- aluminium nitride, aluminum-site hafnium paired with aluminum-site yttrium (HfAl–YAl), lowest-energy configuration for each charge state: DD-r2SCAN (remark: not checked against measurements) relaxation volume (charge -1, Fermi level at the valence band top) 22.9 Å³, relaxation volume (charge -1, Fermi level at the conduction band bottom) 15.9 Å³, slope of the formation energy with tensile biaxial strain in the (001) plane (charge -1, Fermi level at the valence band top) -710 meV/%, slope of the formation energy with tensile strain under uniaxial stress along [100] (charge -1, Fermi level at the valence band top, minimum over orientations) -258 meV/%, slope of the formation energy with tensile strain under uniaxial stress along [100] (charge -1, Fermi level at the valence band top, maximum over orientations) -250 meV/%
- amorphous Al2O3 with a surface OH density of 7.2 nm⁻², band of the O-H stretch of hydrogen-bonded OH bonded to three Al (one mode per cell) at the reacting site before the step O-H* + HfCl4 → O-HfCl3* + HCl, slab model with a cell area of 1.1 nm²: GGA-PBEsol (remark: not checked against measurements; one small patch, and a learned potential made the glass; other bonds also changed, which the equation doesn't show) infrared intensity (per cell, field normal to the surface) 3.2 km/mol
- perovskite CaTiO3 with 1 Na for Ca and 1 F for O in 8 formula units, lowest arrangement found, stress-free, space group Pm, pseudocubic axes a ≤ b ≤ c: PBEsol on r2SCAN+rVV10 geometries (remark: not checked against measurements) mean Born effective charge of Ca along a 2.41 e, mean Born effective charge of Ca along b 2.43 e, mean Born effective charge of Ca along c 2.47 e, mean Born effective charge of Na along a 1.14 e, mean Born effective charge of Na along b 1.16 e, mean Born effective charge of Na along c 1.02 e
- In-Zn-O in the amorphous phase (In:Zn at. ratio 1:5), O atom (bonded to 1 In and 2 Zn; to 2 In and 2 Zn without the defect; 1.58 Å from the defect) at interstitial H (charge +1; as a hydroxyl; nearest metals Zn at 2.3 Å, Zn at 2.4 Å, In at 2.5 Å, In at 2.7 Å and Zn at 2.9 Å): HSE06 on r2SCAN geometries (remark: such values missed their lab check; a learned potential made the glass) quadrupole coupling C_Q of ¹⁷O -3.40 MHz